Calculated properties

We ran r2SCAN on HSE06 geometries on As on the Ga site next to H in an interstitial position in zinc-blende gallium monoarsenide (charge 0, spin 1/2, about C3v symmetry, nucleus: As with 3 Ga at 2.43 Å, 4.06 Å from the atom with the most spin) (remark: this charge is never the stable one; rough, as it's sensitive to the k-mesh) and found that its ⁷⁵As nuclear quadrupole coupling constant is -30.9 MHz.